{"compound": "cubic ZnSe", "system": "Pd_i defect", "method": "G0W0 from r²SCAN + r²SCAN relaxation energies", "remark": "a lower state may be missing; less sure for a partly filled d or f shell; a charge may not be stable; the host's gap may be too narrow; not converged with the cell's size; not checked against measurements", "ε(2+/+) − Ev [eV]": 0.10}
{"compound": "baddeleyite-type HfO2", "system": "Ca_Hf–Ti_Hf complex, q = -1, S = 1/2, approximately C1 symmetry", "method": "r²SCAN on HSE06 geometries", "remark": "this charge is never the stable one", "total spin population on the Ca atoms [electrons]": 0.01, "total spin population on the Hf atoms [electrons]": -0.02, "total spin population on the O atoms [electrons]": 1.04, "total spin population on the Ti atoms [electrons]": -0.02}
{"compound": "Ru substituting for Co at the coincidence interface of B20 CoSi(001) with O-terminated α-quartz SiO2(0001)", "system": "one solute atom per 1.54 nm², matched at 8:7 surface cells, rotated by 0°, SiO2 strained by 2.9% and 1.8%", "method": "r2SCAN meta-GGA", "remark": "not checked against measurements; an idealized interface, with no sites tried inside the SiO2; the partner has distorted; r2SCAN probably overstates its magnetism; the host has moments that may be an artifact; the interface was relaxed in a higher electronic state; the conductor would break within itself first; the fracture surfaces are metastable; the bare oxygen-rich face may have a lower form", "bulk-to-free-surface segregation energy of a substitutional solute, bulk CoSi to CoSi fracture surface (negative ⇒ segregation favoured) [eV]": -0.85}
{"compound": "layer of atomic H on the Si-terminated hexagonal MoSi2(10-11) surface", "system": "H areal density 9.8 atoms nm⁻²", "method": "RPBE on rescaled rev-vdW-DF2 geometries", "remark": "the same calculation in rev-vdW-DF2 missed its lab check on pure metals", "integral adsorption energy per H atom relative to ½ H2(g), negative if exothermic [eV]": -0.16}
{"compound": "gaseous RuO2Br", "system": "name: bromodioxoruthenium", "method": "G0W0@ωB97X-D3(BJ)//ωB97X-D3(BJ)", "remark": "not checked against measurements", "binding energy of occupied level 7 counted down from the HOMO, degenerate levels counted once [eV]": 13.5, "binding energy of occupied level 8 counted down from the HOMO, degenerate levels counted once [eV]": 14.5, "binding energy of occupied level 9 counted down from the HOMO, degenerate levels counted once [eV]": 15.4, "binding energy of occupied level 10 counted down from the HOMO, degenerate levels counted once [eV]": 15.8, "binding energy of occupied level 11 counted down from the HOMO, degenerate levels counted once [eV]": 16.3, "binding energy of occupied level 12 counted down from the HOMO, degenerate levels counted once [eV]": 16.6}
{"compound": "reaction Mo((CH3)3CNH)((CH3)3CN)N* → Mo((CH3)3CN)N* + (CH3)3CNH* on Mo/N-terminated β-Mo2N(001)", "method": "harmonic transition-state theory on optB88-vdW//rev-vdW-DF2", "remark": "the same calculation in rev-vdW-DF2 missed its lab check on barriers", "base-10 logarithm of the forward reaction rate constant in s⁻¹ at 200 °C": 2.1, "base-10 logarithm of the forward reaction rate constant in s⁻¹ at 300 °C": 3.9, "base-10 logarithm of the forward reaction rate constant in s⁻¹ at 400 °C": 5.3}
{"compound": "Co(CO)2 on Al/Co-terminated CoAl(110) with 13.2 preadsorbed Al atoms/nm²", "system": "slab area 0.91 × 10⁻¹⁴ cm² per cell", "method": "RPBE//rev-vdW-DF2", "remark": "the same calculation in rev-vdW-DF2 missed its lab check on clean surfaces; a ligand is bound by another atom than usual", "ΔE_ads relative to the clean surface (positive = weaker adsorption) [eV]": -0.76}
{"compound": "hydroxylated α-Al2O3(0001) slab bearing 15.3 bridging OH per square nanometer of surface", "system": "band of the Mo-O stretch of O bonded to Al and Mo (one mode per cell) at the reacting site after the step O-MoCl4* + H2O → O-MoCl3(OH)* + HCl (earlier: MoCl5 binds at O-H and loses Cl as HCl), computational cell 1.4 nm² in area", "method": "r²SCAN+rVV10", "remark": "not checked against measurements; the product may have lower forms", "surface-normal component of the infrared intensity per cell [km/mol]": 130}
{"compound": "gaseous Se(NEtMe)2", "system": "name: bis(ethylmethylamido)selenium", "method": "B2GP-PLYP-D3(BJ)//ωB97X-D3(BJ)", "remark": "not checked against measurements", "IP_vert [eV]": 7.86, "AEA (anion consists of loosely bound fragments) [eV]": -0.01, "VDE (anion optimizes to a loose complex of fragments) [eV]": 2.00}
{"compound": "antiparallel bilayer of CdI2-type ZnCl2 on GaS in AbbA CbA stacking", "system": "registry given bottom first, anions in caps, strained to a shared lattice constant a", "method": "HSE06 on r²SCAN+rVV10 geometries", "remark": "not checked against measurements", "calculated band gap [eV]": 3.25}
{"compound": "substitutional Sb on the Pd site in amorphous Pd80Si20", "system": "average over sites", "method": "r2SCAN meta-GGA", "remark": "a learned potential made the glass", "Bader partial charge of antimony [e]": 0.56, "atomic volume of Sb from Bader analysis [Å^3]": 17.6, "Sb magnetic moment [μ_B]": 0, "distance between Sb and the closest atom [angstrom]": 2.63}
{"compound": "reactant complex of the gas-phase ligand exchange Ni(acac)2 + Si2H6 → NiH(acac) + CH3C(O)CHC(CH3)OSiH2SiH3", "system": "triplet; acac: acetylacetonate", "method": "ωB97X-D3(BJ)", "Ni-O bond length (bond that breaks during the reaction) [angstrom]": 1.94, "MBO of the Ni–O bond that breaks in the reaction": 1.00, "Si-H bond length (bond that breaks during the reaction) [angstrom]": 1.50, "MBO of the Si–H bond that breaks in the reaction": 0.81, "Ni–H distance (bond formed in the reaction) [angstrom]": 2.02, "MBO of the Ni–H bond that forms in the reaction": 0.15}
{"compound": "amorphous SiO2 with 4.1 F per nm²", "system": "Hf atom (bonded to 3 N and 5 C, and to O of the surface) of intact adsorbed HfCp(NMe2)3, coverage 0.69 per nm²", "method": "PBEsol ΔSCF on r²SCAN+rVV10 geometries", "remark": "its lab check passed, but had no case like this; one small patch, and a learned potential made the glass; the surface is metastable, as it has a lower form; its calibration, in a metal, may not carry over; less sure for a transition metal in a compound", "Hf 4f7/2 core ionization energy (relative to the vacuum level of the surface with no adsorbate, calibrated using one experimental peak) [eV]": 21.32}
{"compound": "the gas-phase insertion WF6 + GeH2 → W(GeH2F)F5", "method": "transition-state theory with Eckart tunneling on CCSD(T)//ωB97X-D3(BJ) (ωB97X-V for some structures)", "remark": "the same calculation in ωB97M-V missed its lab check on rates; may be far slower at low pressure; its basis overbinds saddles with such heavy atoms, so the barrier is probably too low", "common logarithm of the high-pressure limiting rate coefficient in cm³ molecule⁻¹ s⁻¹ at 100 °C": -15.9, "common logarithm of the high-pressure limiting rate coefficient in cm³ molecule⁻¹ s⁻¹ at 200 °C": -15.2, "common logarithm of the high-pressure limiting rate coefficient in cm³ molecule⁻¹ s⁻¹ at 300 °C": -14.7, "common logarithm of the high-pressure limiting rate coefficient in cm³ molecule⁻¹ s⁻¹ at 400 °C": -14.4}
{"compound": "monoclinic ZrO2", "space_group": "P21/c", "system": "Se on O's site, on the O site with 3 Zr neighbours at a mean 2.09 Å, net spin 0 μB at charge +4 and 1 μB at charge +3, in a metastable form at charge +4", "method": "HISS + one-dimensional multiphonon theory with HSE06 coupling", "remark": "it has rearranged away from the named sites; one charge is never the lowest (negative U); the host also self-traps holes; the repulsion is overstated; such values missed their lab check badly, and real capture can be far faster", "σp(T = 300 K) for direct multiphonon capture of a hole at a defect of charge +3 [cm²]": 6.9e-22}
{"compound": "bare Ti(0001)", "system": "ordered monolayer of the phosphonic acid C18H39O3P (R-PO(OH)2 → RPO3H* + ½ H2, R = octadecyl), 4.49 molecules per nm², 1 per cell", "method": "BEEF-vdW on rev-vdW-DF2 geometries", "remark": "this kind of calculation missed its lab check; r2SCAN+rVV10's magnetism here may be an artefact; such changes were mostly too negative; without spin, though the layer may be magnetic", "Φ_coated − Φ_uncoated [eV]": -1.99}
{"compound": "inward C transport at the C54-TiSi2(131) surface terminated by both Si and Ti", "system": "lattice labelled with a < b < c, θ = 1.4 C atoms nm⁻², penetration from the preferred surface site to the preferred site no more than 2.15 Å deep", "method": "r²SCAN+rVV10 on rescaled rev-vdW-DF2 geometries", "remark": "not checked against measurements; the highest saddle may be that of a move along the surface; the saddle leads to a state with a displaced host atom", "overall energy barrier without zero-point correction [eV]": 0.66}
{"compound": "third intermediate (INT3) in the aqueous cleavage of the Si-O bond of SiF3-OSi(OH)3, a cluster model of SiO2, by the OH⁻ anion", "system": "4 further explicit waters, etchant at 1 mol/L, associative path; at this point: adduct", "method": "ωB97M-V/SMD//B3LYP-D4", "Si-O Wiberg bond order (bond to the leaving group)": 0.57, "charge of the central Si in Knizia's intrinsic atomic orbital scheme [e]": 1.93, "IAO-derived partial atomic charge on the O being displaced [e]": -1.05}
{"compound": "cubic zinc-blende AlN with 16.7% of the cations substituted by Sr and 16.7% by Si", "system": "cell and ions relaxed to zero stress, single Al32Sr8Si8N48 SQS cell", "method": "r2SCAN meta-GGA", "remark": "not checked against measurements", "unit-cell edge length a [angstrom]": 4.524}
{"compound": "Si-Si bond cleavage in SiF3-SiH(SiH3)2 (a cluster model of silicon) by F⁻ in aqueous solution", "system": "explicit solvation by 3 further H2O, 1 mol dm⁻³ etchant, by an associative mechanism", "method": "LC-ωPBE-D3(BJ)/SMD//B3LYP-D4", "remark": "this method missed its lab check", "Δ‡G at 25 °C (greatest increase from the reactants or any preceding local minimum) [kJ/mol]": 74.7, "lg(k/s⁻¹) per bond from Eyring theory at 25 °C and c(etchant) = 1 mol/L": -0.3}
{"compound": "a-GaZnO (Ga:Zn = 1:1)", "system": "Zn atom (bonded to 6 O; 3.85 Å from the defect) at an O vacancy (charge +2; the missing O was bonded to 2 Ga and 2 Zn; nearest metals Ga at 1.9 Å, Zn at 2.2 Å, Zn at 2.3 Å, Ga at 3.3 Å and Zn at 3.6 Å)", "method": "LAK on r²SCAN geometries", "remark": "such values missed their lab check; a learned potential made the glass; includes a lasting rearrangement of the glass", "⁶⁷Zn quadrupole coupling C_Q (eQV_zz/h) [MHz]": 13.0}
{"compound": "amorphous phase of In-Ga-Zn-O with 4:2:3 cation stoichiometry", "system": "O atom (bonded to 4 In; to 3 In without the defect; 3.90 Å from the defect) at an O vacancy with one H 2.2 Å away (charge -1; as H on metal; the missing O was bonded to 2 In and 2 Ga; the metals nearest to the vacant site are In at 1.5 Å, Zn at 1.7 Å, In at 2.3 Å, Ga at 2.8 Å and Ga at 3.7 Å)", "method": "r2SCAN meta-GGA", "remark": "not checked against measurements; a learned potential made the glass; metals trap two of the electrons, and in HSE06 such forms are almost never as stable as charge +1; without the cell's charged background, about 0.2 eV higher per unit of positive charge; with the core hole its sign may differ", "ΔEB(O 1s, initial state) with respect to the pristine-film O average [eV]": 0.00, "O 1s binding energy shift without final-state effects, relative to the same atom in the absence of the defect [eV]": 0.08}
{"compound": "WN", "space_group": "Pm-3m, #221", "system": "one B atom captured by the W monovacancy, boron with 3 N in its first coordination shell", "method": "r2SCAN meta-GGA", "remark": "rough, from a coarse k-mesh", "defect relaxation volume [Å^3]": 2.3}
{"compound": "AlGa3P4", "space_group": "P-43m, #215", "system": "Pt_Ga defect, ordered alloy", "method": "G0W0 from r²SCAN + r²SCAN relaxation energies", "remark": "spin-orbit coupling matters here, and is left out; less sure for a partly filled d or f shell; a charge may not be stable; a doubtful quasiparticle; not converged with the cell's size; not checked against measurements", "ε(2+/+) − Ev [eV]": 0.14}